First-principles data

1. CrHfLiSe$_{4}$ [P2/m]: r2SCAN meta-GGA magnitude of the Cr quadrupole coupling constant 4.18 MHz, Cr NQR frequency ν$_{NQR}$ (highest line) 2.29 MHz, principal EFG component V$_{zz}$ at the Hf site -4.83 ×10²¹ V/m², EFG asymmetry (Hf) 0.59, magnitude of the Hf quadrupole coupling constant 394 MHz, Hf NQR frequency ν$_{NQR}$ (highest line) 81.3 MHz
2. Ca5Al9 [R-3m]: r2SCAN meta-GGA σ$_{abs}$/V for a small spherical nanoparticle in water at λ = 400–700 nm 14 μm²/μm³, σ$_{abs}$/V for a small spherical nanoparticle in water at λ = 700–1350 nm 5.6 μm²/μm³
3. Sc2CuAu [Fm-3m]: r2SCAN meta-GGA wavelength at the reflectance minimum 520 nm, reflectance at the local minimum of the reflection spectrum 25 %
4. GeO$_{5}$TlU [C2/c]: r2SCAN+U electron m* (∥ b) 2.1 m_0, electron effective mass at 6° from the a axis 3.4 m_0, electron mass 6° off the ab-plane normal 9.0 m_0
5. Ba$_{2}$Cl$_{7}$Eu [P2$_{1}$/c]: r2SCAN+rVV10 effective mass of electrons 12.00 m_0
6. ZrNi6Zn6 [Immm]: r2SCAN meta-GGA DOS(E$_{F}$) 0.48 per eV per atom
7. As$_{5}$Pd$_{5}$Sr$_{4}$ [Cmcm]: r2SCAN meta-GGA volume 22.1 Å³/atom
8. AgF$_{6}$PdRb$_{2}$ [Fm-3m]: r2SCAN meta-GGA volume 16.3 Å³/atom
9. Mg$_{2}$Rh$_{4}$Si$_{3}$ [Cmce]: r2SCAN meta-GGA mean Bader basin volume V$_{Bader}$ of Mg 5.7 Å3, mean Bader basin volume V$_{Bader}$ of Rh 21.0 Å3, mean Bader basin volume V$_{Bader}$ of Si 12.1 Å3
10. Cu4AgBi [F-43m]: r2SCAN meta-GGA elastic stiffness constant C$_{11}$ 158 GPa, elastic stiffness constant C$_{12}$ 90.8 GPa, elastic stiffness constant C$_{44}$ 42.9 GPa
11. ILa$_{6}$O$_{12}$ [R-3]: r2SCAN meta-GGA mean Bader basin volume V$_{Bader}$ of La 19.1 Å3, mean Bader basin volume V$_{Bader}$ of I 11.7 Å3, mean Bader basin volume V$_{Bader}$ of O 15.5 Å3
12. Bi$_{5}$La$_{3}$Y [P6$_{3}$/mcm]: r2SCAN+rVV10 ρλ along the worst axis 68.9 ×10⁻¹⁶ Ω m²
13. GeRh$_{4}$Zn$_{5}$ [C2/m]: r2SCAN meta-GGA volume 13.6 Å³/atom
14. Rh4SiAs3 [Pm]: r2SCAN meta-GGA mean Bader basin volume V$_{Bader}$ of Rh 15.7 Å3, mean Bader basin volume V$_{Bader}$ of Si 11.8 Å3, mean Bader basin volume V$_{Bader}$ of As 15.5 Å3
15. Ca$_{2}$Ge$_{4}$IrPd$_{3}$ [P-4m2]: r2SCAN meta-GGA mean Bader basin volume V$_{Bader}$ of Ca 13.6 Å3, mean Bader basin volume V$_{Bader}$ of Ir 22.9 Å3, mean Bader basin volume V$_{Bader}$ of Pd 21.0 Å3, mean Bader basin volume V$_{Bader}$ of Ge 17.7 Å3
16. Al$_{2}$Fe$_{2}$IrRuTi$_{2}$ [P-4m2]: r2SCAN meta-GGA computed fundamental gap including spin–orbit effects 0.00 eV
17. AlP3N3HBr4Cl6 [P-1]: r2SCAN+rVV10 1s orbital population per H atom (occupied states) 0.4, VBM-referenced center of mass of the occupied H 1s partial DOS -8.13 eV, 4p orbital population per Br atom (occupied states) 5.5, VBM-referenced center of mass of the occupied Br 4p partial DOS -0.93 eV, 3p orbital population per Cl atom (occupied states) 5.1, VBM-referenced center of mass of the occupied Cl 3p partial DOS -3.46 eV
18. AuCrSe4 [P2/m]: r2SCAN shifted to the HSE06 gap static index of refraction (electronic only) 3.54, high-frequency relative permittivity 12.6, optical constant n at 589 nm 4.71, birefringence in the long-wavelength limit 0.497, Δn(589 nm) 1.505, direct-transition absorption onset at α = 1 × 10⁴ cm⁻¹ 1.42 eV
19. CInY$_{2}$ [P6$_{3}$/mmc]: r2SCAN meta-GGA DOS(E$_{F}$) 0.61 per eV per atom
20. KLi$_{2}$S$_{4}$Sb [I-42m]: r2SCAN meta-GGA volume 24.0 Å³/atom
21. LuNbO$_{4}$ [C2/m]: HSE06 hybrid DFT computed direct gap E$_{g}$^dir 5.35 eV, computed fundamental gap including spin–orbit effects 4.90 eV, computed lowest direct bandgap including spin-orbit interaction 5.31 eV
22. CaGaZn$_{2}$ [Amm2]: r2SCAN meta-GGA ε$_{2}$^inter(3 eV) 15, ε$_{2}$^inter(5 eV) 4.2
23. LiO$_{11}$P$_{3}$V$_{2}$ [C2]: r2SCAN+U volume 11.6 Å³/atom
24. Ra4CaMn2MoO12 [R3m]: r2SCAN+U formation energy from the elements -2.67 eV/atom